Simulation summary

compound	system	method	remark	charge state stable throughout the band gap of amorphous In₃GaZn₂O₈ [e]
Ge_In with added H near the a-Al₂O₃/a-In₃GaZn₂O₈ interface	2.3 Å into the amorphous In3GaZn2O8 from interface 1	r2SCAN	one site in one model; shallow levels aren't counted	2
interstitial H near the interface of amorphous HfO2 on amorphous In3GaZn2O8	3.0 Å into the amorphous In3GaZn2O8 from interface 1, bonded to 1 O at charge +1, bonded to 1 Hf + 1 Zn at charge -1	HSE06	one site in one model; shallow levels aren't counted	1